With PBE+D4, we obtain for Al2PAs [R3m] (-3.6% biaxial strain in the (11-20) plane) an energy relative to the unstrained cell of 29.38 meV/atom and a mean in-plane stress, positive in tension of -6.150 GPa. With MACE-MPA-0 (machine-learned potential), we obtain for Cu4Li3NbO8 [#12] (+2.4% [001] uniaxial strain) an energy relative to the unstrained cell of 2.459 meV/atom and a uniaxial stress, positive in tension of 3.151 GPa. Calculations on Co2AgPd [P-6m2] (+1.6% uniaxial strain along [1-100]) with MACE-MPA-0 (machine-learned potential) yield an energy relative to the unstrained cell of 1.901 meV/atom and a uniaxial stress, positive in tension of 2.698 GPa. With DFT (PBE), we obtain for Ba2SrTi3O9 [P4/mmm] (-0.5% uniaxial strain along [001]) an energy relative to the unstrained cell of 0.254 meV/atom and a uniaxial stress, positive in tension of -1.222 GPa. Calculations on Cr3Si4V [#146] (+2.4% isotropic strain within the (0001) plane) with PET-OMat-S (machine-learned potential) yield an energy relative to the unstrained cell of 14.37 meV/atom and a mean in-plane stress, positive in tension of 7.411 GPa. With Stillinger-Weber (force field), we obtain for HgS4Zn3 [#156] (sheared by +1.12% between the [1-100] and [11-20] axes) an energy relative to the unstrained cell of 0.232 meV/atom and a shear stress of 0.315 GPa. Calculations on C2K2Pd [#164] (-1.2% [0001] uniaxial strain) with rSCAN yield an energy relative to the unstrained cell of 3.056 meV/atom and a uniaxial stress, positive in tension of -3.303 GPa. With DFT (PBE), we obtain for GeSi3O8 [Immm] (-0.75% biaxial strain in the (001) plane) an energy relative to the unstrained cell of 2.281 meV/atom and a mean in-plane stress, positive in tension of -5.774 GPa. Calculations on CuSn4 [Ccce] (-2% biaxial strain in the (001) plane) with RPBE yield an energy relative to the unstrained cell of 5.647 meV/atom and a mean in-plane stress, positive in tension of -1.742 GPa. Calculations on MgZnO2 [P3m1] (+3% biaxial strain in the (0001) plane) with DFT (PBE) yield an energy relative to the unstrained cell of 12.35 meV/atom and a mean in-plane stress, positive in tension of 5.045 GPa. Calculations on MoS2Se2W [#156] ((0001) biaxial strain, ε_∥ = -3.6%, ε_⊥ = 0) with PET-OMat-S+D3(BJ) (machine-learned potential) yield an energy relative to the unstrained cell of 40.67 meV/atom and a mean in-plane stress, positive in tension of -10.56 GPa. With MACE-MPA-0 (machine-learned potential), we obtain for FeNbO6Sr2 [#123] (+1.5% isotropic strain within the (110) plane) an energy relative to the unstrained cell of 4.714 meV/atom and a mean in-plane stress, positive in tension of 3.744 GPa. With DFT (PBE), we obtain for O8Ti3Zr [#8] (-2% isotropic strain within the (100) plane) an energy relative to the unstrained cell of 9.014 meV/atom and a mean in-plane stress, positive in tension of -5.450 GPa. With MACE-MPA-0 (machine-learned potential), we obtain for a free-standing 2D crystal of Nb2SSe2Te (uniaxially strained in-plane by -1%, normal to a shortest lattice vector) an energy relative to the unstrained cell of 0.763 meV/atom and a uniaxial stress, positive in tension of -0.693 N/m. Calculations on InN2Sc [#166] (+1% isotropic strain within the (0001) plane) with LAK yield an energy relative to the unstrained cell of 3.046 meV/atom and a mean in-plane stress, positive in tension of 4.694 GPa. With PBE+D3(BJ), we obtain for Te-I (-3% [1-100] uniaxial strain) an energy relative to the unstrained cell of 3.028 meV/atom and a uniaxial stress, positive in tension of -1.012 GPa. Calculations on HfO2 [#137] (+2% isotropic strain within the (001) plane) with DFT (PBE) yield an energy relative to the unstrained cell of 14.97 meV/atom and a mean in-plane stress, positive in tension of 10.56 GPa. With MEAM (force field), we obtain for Fe5Mn [#164] ((0001) biaxial strain, ε_∥ = +1.5%, ε_⊥ = 0) an energy relative to the unstrained cell of 6.162 meV/atom and a mean in-plane stress, positive in tension of 5.366 GPa. With r²SCAN+rVV10, we obtain for GeO2Sn [#129] (+1.5% isotropic strain within the (001) plane) an energy relative to the unstrained cell of 4.380 meV/atom and a mean in-plane stress, positive in tension of 3.213 GPa. Calculations on Sn2GeC [I212121] (+2.4% biaxial strain in the (001) plane) with PET-OMAD-S (machine-learned potential) yield an energy relative to the unstrained cell of 6.709 meV/atom and a mean in-plane stress, positive in tension of 2.038 GPa. With DFT (PBE), we obtain for GaBP2 [P3m1] (+2% uniaxial strain along [0001]) an energy relative to the unstrained cell of 5.375 meV/atom and a uniaxial stress, positive in tension of 5.343 GPa. With GFN1-xTB (tight binding), we obtain for CuPt-ordered Ga2PAs [R3m] (+1.5% uniaxial strain along [11-20]) an energy relative to the unstrained cell of 1.339 meV/atom and a uniaxial stress, positive in tension of 1.261 GPa. Calculations on MoTa2W2 [#107] ((001) biaxial strain, ε_∥ = +3%, ε_⊥ = 0) with DFT (PBE) yield an energy relative to the unstrained cell of 50.92 meV/atom and a mean in-plane stress, positive in tension of 15.30 GPa. Calculations on Ge3SiO8 [Cmmm] (+1.5% biaxial strain in the (100) plane, other dimensions held) with PET-OMat-S (machine-learned potential) yield an energy relative to the unstrained cell of 7.941 meV/atom and a mean in-plane stress, positive in tension of 8.728 GPa.